[PET-MAD (a learned potential)] Σ13(510) grain boundary in Co with vacancies at both the loose site and the tight site: segregation energy normalised per defect = -1.03 eV, γ_GB = 2.25 J/m2, grain boundary expansion = 0.417 Å